DFT results

[PBE+U] scheelite-type PbMoO4 (remark: the highest of several in any direction): longitudinal optical phonon frequency at the Γ point = 864 cm⁻¹